Simulation summary

* Nb2BN (Cmcm): PBEsol with the coupling to phonons linear specific heat coefficient 4.00 mJ/(mol K²)
* Sn4P3 (tetratin triphosphide) (#166): PBEsol with the coupling to phonons linear specific heat coefficient 6.40 mJ/(mol K²)